Computed values

RPBE at r2SCAN's lattice gives the vacancy–H complex (V_Te–H_i) in cadmium(II) telluride (+1 charge state, C_2v configuration) a mean H–Cd distance over 2 neighbors of the defect H atom in a 64-site cell with one k-point of 1.945 Å.